First-principles data

At the HSEsol level, CsCuZnTiSe$_4$ [Ama2, #40] shows a low-frequency dielectric constant of 7.8.
At the r2SCAN meta-GGA level, a (10$\bar{1}$0)-oriented BaMg$_3$Ag$_2$ surface [P6/mmm, #191] shows an E$_{surf}$ of 0.72 J/m2.
At the r2SCAN meta-GGA level, V4BP3 [P63/mmc] shows a G-modulus of 123 GPa and an E of 304 GPa.
According to r2SCAN meta-GGA, SrLa$_5$BiS$_7$ [P1, #1] has a G-modulus of 32 GPa and an E of 81 GPa.
At the r2SCAN meta-GGA level, Ge$_3$P$_4$ [I$\bar{4}$2m, #121] shows an atomic volume of 20.6 A^3/atom.
According to r2SCAN meta-GGA, Sr$_2$LaAlO$_5$ [P2$_1$/c, #14] (temperature: 300) has a maximum directional lattice thermal conductivity at room temperature from the Boltzmann transport equation with r2SCAN of 2.31 W/(m K), an average lattice thermal conductivity κ$_L$ at room temperature without isotope scattering (Boltzmann transport equation, r2SCAN) of 2.00 W/(m K), a four-phonon contribution to the total scattering rate of heat-carrying phonons at room temperature (BTE, r2SCAN) of 9.6 %, a MFP below which phonons contribute 50% of κ$_{lat}$ at room temperature (r²SCAN, BTE) of 18.0 nm, a r2SCAN-BTE κ$_l$ ∥ a at room temperature of 1.79 W/(m K) and a lattice thermal conductivity along the b axis at room temperature (BTE, r2SCAN) of 1.91 W/(m K).
At the r2SCAN, from the Fermi surface level, Ag$_3$Au$_3$In [Cm, #8] shows a mean intraband plasma frequency of 7.44 eV.
According to r2SCAN meta-GGA, a (413)-oriented La$_9$Bi$_7$O$_{16}$Se$_8$ surface [Amm2, #38] has an E$_{surf}$ of 0.70 J/m2.
At the r2SCAN meta-GGA level, a (32$\bar{5}$1)-oriented Fe$_3$Co$_2$Ir$_3$ surface [R$\bar{3}$m, #166] shows an E$_{surf}$ of 2.59 J/m2.
At the Boltzmann equation in r2SCAN+rVV10, with Be's mass set to 65.4 level, chalcopyrite BeSnN$_2$ (temperature: 300, mass of: Be, mass: 65.4) shows a relative coherence contribution to the lattice thermal conductivity at room temperature (BTE, r2SCAN, one element's mass changed) of 0.81 %, a 4-phonon to total scattering rate ratio τ$_{4ph}$⁻¹/τ$_{tot}$⁻¹ for heat-carrying modes with one element's mass rescaled (phonon BTE, r2SCAN, 300 K) of 3.6 %, a phonon mean free path at 50% cumulative lattice thermal conductivity at room temperature (BTE, r2SCAN, one element's mass changed) of 83.2 nm, a κ$_{ph}$,a (300 K, r2SCAN BTE, modified mass for one atomic species) of 26.24 W/(m K), a b-direction κ$_{ph}$ at room temperature from the Peierls–Boltzmann equation at the r²SCAN level, with one element assigned a different atomic mass of 26.24 W/(m K) and a r²SCAN Boltzmann transport lattice thermal conductivity κ$_{lat}$ along c at room temperature with an artificial mass for one element of 24.35 W/(m K).
At the r2SCAN+rVV10 level, La$_3$Cu$_3$Bi$_2$Sb$_2$ [I2$_1$3, #199] shows a formation energy of -0.87 eV per atom.
At the the Boltzmann equation for a metal (on r2SCAN's electron-phonon coupling, with PBEsol's spin-orbit correction) level, Pt$_2$Te$_3$ [R$\bar{3}$m, #166] (spin-orbit: if heavy) shows a ρ$_{ph}$(300 K) from r2SCAN with any SOC correction of 32.96 μΩ·cm, a phonon-limited resistivity at room temperature along the most conductive direction (r2SCAN, with any spin-orbit correction) of 24.57 μΩ·cm, a ratio of worst-direction to best-direction resistivity in r2SCAN, after any SOC correction of 4.23, an electron mean free path λ at room temperature (r2SCAN, with any SOC correction) of 10.2 nm, a Drude momentum relaxation time of electrons at room temperature in r2SCAN, with any spin-orbit coupling correction included of 17.6 fs and an electrical resistivity of a square nanowire 8 nm wide at room temperature (r2SCAN, with any SOC correction) of 48.4 μΩ·cm.
According to r2SCANh, ordered ZnI$_{2.5}$Cl$_{0.5}$ [C2, #5] has a low-frequency dielectric constant of 7.0.
According to Boltzmann equation in PET-MAD, on a structure that the potential relaxed and DFT didn't, Fe$_2$OsAl$_2$Si$_3$ [P$\bar{1}$, #2] (temperature: 300) has a relative coherence contribution to the lattice thermal conductivity at room temperature (BTE, machine-learned potential) of 4.00 %, a proportion of heat-carrying phonon scattering due to 4-phonon interactions at room temperature (Peierls-Boltzmann equation, machine-learning force field) of 3.0 %, a thermal-conductivity-weighted median phonon mean free path at room temperature from the BTE with a machine-learning interatomic potential of 53.1 nm, a κ$_{lat}$ (a axis, 300 K, MLIP-BTE) of 8.05 W/(m K), a BTE-calculated LTC along the b axis at room temperature using a machine-learning force field (MLFF) of 8.20 W/(m K) and a lattice contribution to the c-axis thermal conductivity at room temperature from Boltzmann transport theory with a machine learning potential (MLP) of 7.34 W/(m K).
At the r2SCAN meta-GGA level, Sr$_2$NiO$_3$ [Immm, #71] shows a bulk modulus B$_0$ of 116 GPa.
At the r2SCAN meta-GGA level, the (201) surface of BiCuOSe [P4/nmm] shows an E$_{surf}$ of 0.49 J/m2.